Computed values

C6H6 adsorbed on CO-precovered Rh(111) with 7.9 CO per nm² (supercell area of 1.01 nm²) was studied in rev-vdW-DF2 (remark: this method missed its lab check on clean surfaces; an adsorbed state may be short-lived), where its adsorption energy difference from the bare surface (positive if weaker) equals 0.59 eV.